First-principles data

RPBE//r2SCAN+rVV10 gives the reaction N-H* + Cu(dmap)2 → N-Cu(dmap)* + Hdmap (first ligand exchange; dmap = 1-dimethylamino-2-propoxo) on β-Si3N4(0001) with mixed NH2 (6.0 per nm²) and NH (6.0 per nm²) termination (surface supercell of 1.50 nm²) (remark: not checked against measurements) an adsorption energy before reaction (negative if bound) of 0.53 eV, a reaction energy (from the separated reactants to the separated products) of 0.70 eV, a reaction energy (from the separated reactants to the separated products, at the best site found) of 0.66 eV, a reaction energy (from the separated reactants to the adsorbed products, before desorption) of 1.89 eV and a desorption energy of the gaseous product of -1.18 eV.

HSE06-D3(BJ)//r2SCAN+rVV10 predicts that the reaction Si-H* + Zr(MeCp)2Me(OMe) → Si-Zr(MeCp)2(OMe)* + CH4 (ligand exchange on a hydrogen-ended surface) on Si(100)-(2×1):H (one H per dimer atom) (simulation cell of area 1.18 nm²) (remark: not checked against measurements) has an adsorption energy before reaction (negative if bound) of -0.82 eV, a reaction energy (from the separated reactants to the separated products) of -1.13 eV, a reaction energy (from the separated reactants to the separated products, at the best site found) of -1.64 eV, a reaction energy (from the separated reactants to the adsorbed products, before desorption) of -1.29 eV and a desorption energy of the gaseous product of 0.16 eV.

HSE06-D3(BJ)//r2SCAN+rVV10 gives the reaction O-TaCl4* + AlEt3 → O-TaEtCl3* + AlEt2Cl (ligand swap with a co-reactant; following O-H* + TaCl5 → O-TaCl4* + HCl; the grafted Ta is bonded to one O and one OH of the surface) on α-cristobalite SiO2(101) with 4.9 Q3 silanols (single Si-OH) per nm² (surface supercell of 1.63 nm²) (remark: not checked against measurements) an adsorption energy before reaction (negative if bound) of -1.40 eV, a reaction energy (from the separated reactants to the separated products) of -0.45 eV, a reaction energy (from the separated reactants to the separated products, at the best site found) of -0.56 eV, a reaction energy (from the separated reactants to the adsorbed products, before desorption) of -1.87 eV and a desorption energy of the gaseous product of 1.42 eV.

rev-vdW-DF2//r2SCAN+rVV10 predicts that the etch step (*Ge)(*GeH)2Ge• + Br2(g) → (*Ge)(*GeH)2GeBr + Br(g) (the dangling bond taking Br from Br2) on H-covered Ge(110) with one adatom bound to each topmost Ge (in-plane cell area of 1.36 nm²) (remark: not checked against measurements; without the halogen atom's spin-orbit coupling) has an adsorption energy before reaction (negative if bound) of -0.55 eV, a reaction energy (from the separated reactants to the separated products) of -0.87 eV and a reaction energy (from the separated reactants to the adsorbed products, before desorption) of -1.79 eV.